With RPBE, we obtain for tetragonal silica (P42/mnm) (rutile-type structure, uniaxial tension along [100], other stresses relaxed) (remark: not checked against measurements; in r2SCAN an instability sets in before the peak) an engineering tensile strain at peak stress of 17.5 %.
Calculations on an O atom (bonded to 2 In and 1 Zn; to 3 In and 1 Zn without the defect; 1.43 Å from the defect) at interstitial H (charge -1; as a hydroxyl; nearest metals Zn at 2.5 Å, In at 2.5 Å, In at 2.7 Å, In at 2.8 Å and In at 3.0 Å) in a-In–Ga–Zn–O with cation ratio In:Ga:Zn = 4:1:1 with r2SCAN (remark: not checked against measurements; a learned potential made the glass; metals trap two of the electrons, and in HSE06 such forms are almost never as stable as charge +1; includes a lasting rearrangement of the glass; without the cell's charged background, about 0.2 eV higher per unit of positive charge; with the core hole its sign may differ) yield an initial-state O 1s binding energy relative to the average for oxygen in the defect-free film of -0.21 eV and an initial-state O 1s core-level binding energy shift relative to the same atom in the defect-free structure of -0.28 eV.
Calculations on the reaction of aqueous OH⁻ and N(CH3)4⁺ with Si(SiH3)2(OH)-H that breaks its Si-H bond (a cluster representing silicon) (explicit solvation by 3 extra waters, 1 molar etchant in preassociated form, associative channel) with LC-ωPBE-D3(BJ)/SMD//B3LYP-D4 (remark: this method missed its lab check) yield a ΔG of the reactant complex vs. separated reactants (25 °C) of -16.6 kJ/mol, a Gibbs free energy of the first transition state (Si-O bond formation and H transfer) relative to the separated reactants at 25 °C of 29.8 kJ/mol, a relative free energy ΔG of the adduct IM1 at 25 °C (separated reactants taken as zero) of 8.0 kJ/mol, a G(INT2) − G(separated reactants) at 25 °C (bond broken, new group on the center) of 22.0 kJ/mol and a ΔG(separated reactants → product complex) at 25 °C of -89.5 kJ/mol.
With r2SCAN, we obtain for cation–anion codoped Pca2₁ Hf0.5Zr0.5O2 (Al on 6.25% of cation sites, F on 3.12% of anion sites) (zero stress, single Hf15Zr15Al2O62F2 SQS cell, homogeneous polarization switching with polar and spacer layers interchanged) (remark: not checked against measurements) an energy difference between the reversed and initial states at fixed dopant positions of 24.2 meV per formula unit and a spontaneous polarisation along c, taken as half the switched charge of 41.7 μC/cm².
Calculations on one Br atom on free-standing graphene with a four-atom hole (one C and its three neighbours) whose 6 rim atoms each carry one H with HSE06-D3(BJ) on r2SCAN+rVV10 geometries (remark: r2SCAN+rVV10 missed the one such barrier measured; partly strain, at r2SCAN+rVV10's lattice constant) yield a relative energy ΔE at the permeation TS (vs. free atom) of 0.85 eV, an ETS for penetration relative to ½ Br2 of 2.00 eV and a transition-state energy for passing through, relative to an adatom on the pristine sheet of 1.43 eV.
Calculations on a (5 5 3)-oriented surface of cubic platinum (Fm-3m) (stepped surface with (111) terraces, unreconstructed) with r2SCAN+rVV10 on rescaled PBEsol geometries (remark: not checked against measurements) yield an E_surf of 2.14 J/m². Experiment gives Pt (Fm-3m) a mean surface energy of 2.28 J/m² (polycrystal).
Calculations on a Ga atom (bonded to 4 O and 1 H; to 4 O without the defect; 1.79 Å from the defect) at an O vacancy holding one H (charge -1; as H on metal; the missing O was bonded to 2 Ga and 1 Zn; nearest metals Ga at 1.6 Å, Ga at 1.6 Å, Zn at 2.3 Å, Ga at 2.9 Å and Ga at 3.1 Å) in amorphous Ga-Zn oxide (Ga:Zn = 5:1) with r2SCAN (remark: not checked against measurements; a learned potential made the glass; metals trap two of the electrons; without the cell's charged background, about 0.2 eV higher per unit of positive charge; with the core hole its sign may differ) yield an initial-state Ga 1s binding energy relative to the average for gallium in the defect-free film of 0.08 eV and an initial-state Ga 1s core-level binding energy shift relative to the same atom in the defect-free structure of -0.10 eV.
With rev-vdW-DF2//r2SCAN+rVV10, we obtain for the reaction O-H* + Ti(NMe2)4 → O-Ti(NMe2)3* + HNMe2 (first ligand exchange) on Si0.5Ge0.5(100), with OH on each dimer's Si and H on its Ge, on alternate sides of the row (1.22 nm² cell) (remark: not checked against measurements; one random arrangement of the alloy) an adsorption energy prior to reaction, negative for binding of -0.87 eV, a net reaction energy including product desorption, from separated reactants to separated products of -1.37 eV, a reaction energy from separated reactants to adsorbed products, before desorption of -1.61 eV and a desorption energy of the gaseous product of 0.23 eV.
Calculations on the 3C polytype of SiC (F-43m) with oxygen substituting for 3.12% of the carbon at a dopant density of 1.5×10²¹ cm⁻³ (periodic dopant array, charge state q = 0, cell fixed to the undoped r2SCAN lattice, local symmetry 3m, no SOC) with TASK on r2SCAN geometries (remark: not checked against measurements; another form is close in energy, and other methods may prefer it) yield a number of conduction electrons per impurity atom of 2.
With B3LYP-D4/C-PCM, we obtain for the second transition state in the aqueous cleavage of the Si-O bond of SiF3-OSi(CH3)3 (a cluster model of a silylated oxide or low-k film) by water (3 further explicit waters, in pure water, associative path; at this point: H transfer) a Si–O(leaving group) distance of 1.633 Å and an absolute value of the imaginary frequency of 333 cm⁻¹.
With HSE06 ΔSCF on r2SCAN+rVV10 geometries, we obtain for a surface F atom (bonded to B of the adsorbate; 1.1 Å above the adsorbate-free surface's top heavy atom) beside reacted BCl3 (split into BCl2F (with F from the slab, with no bond to the surface) and Cl (on Al)) on AlN(10-10), with one F on each top Al and one H on each top N (surface coverage 1.08 nm⁻²) (remark: its lab check passed, but had no case like this; other products may be lower) a F 1s binding energy (referenced to the vacuum level of the adsorbate-free surface, calibrated to one measured line) of 693.35 eV.
Calculations on the product complex of the gas-phase protolysis Rh(cod)Cp + HBr → Rh(cod)Br + CpH (singlet; cod: 1,5-cyclooctadiene) with ωB97X-D3(BJ) yield a hydrogen–carbon distance for the bond that the reaction forms of 1.10 Å and a Mayer bond order of the H–C bond formed in the reaction of 0.95.
With LDA, we obtain for perovskite SrZrO3 with 2 N for O and 1 O vacancy in 8 formula units (lowest arrangement found, stress-free, space group P1, pseudocubic axes a ≤ b ≤ c, single domain at 0 K and fixed strain) (remark: not checked against measurements; the cell is polar, so this may be a frozen ferroelectric's response) a ΔD/(ε0 ΔE) along b between E = ±1 MV/cm of 34.0, an electric-field-induced polarisation at 1 MV/cm along the stiffer of +b and −b of 2.91 μC/cm², a b-axis energy storage density (ESD) at 1 MV/cm in the stiffer sense of 1.45 J/cm³, a b-axis polarisation at 1 MV/cm relative to zero field (softer sense) of 2.94 μC/cm² and an ESD at 1 MV/cm along b (softer bias polarity) of 1.47 J/cm³.
Calculations on a surface Ni atom (bonded to 4 Si, and to 2 C of the adsorbate; 0.2 Å above the adsorbate-free surface's top heavy atom) beside reacted Pt(MeCp)Me3 (split into C2H6Pt (on Ni and Si), C6H7 (on Ni and Si) and CH3 (on Si)) on NiSi(010) (clean surface, Pnma indexing, b = shortest axis) (surface coverage 0.89 nm⁻²) with RPBE ΔSCF on r2SCAN+rVV10 geometries (remark: its lab check passed, but had no case like this; the thin slab distorts; the surface is metastable, as it has a lower form; its calibration, in a metal, may not carry over; other products may be lower) yield a Ni 2p3/2 core-level binding energy relative to EF (calibrated against one experimental peak) of 852.96 eV.
With HSE06, we obtain for an O vacancy with added F near the interface of Si4O5N2 on Si(001) (0.6 Å into the amorphous Si4O5N2 from interface 1) (remark: one site in one model; not checked against measurements) a defect passivation energy with chemical potentials set by F2 molecules (Fermi energy at Si midgap, negative if exothermic) of -4.93 eV and a reaction energy for passivation by HF with release of 1/2 H2 (EF at Si mid-gap, negative = exothermic) of -2.02 eV.
With optB88-vdW, we obtain for trigonal tin disulfide (P-3m1) (1T, (0001)[-1100] shear deformation, relaxed-stress conditions for all other components) (remark: the same calculation in r2SCAN+rVV10 missed its lab check; the indices depend on the axes' setting, which may be turned 180° about c from the usual one) a τ_ideal (true shear stress, first peak) of 1.01 GPa.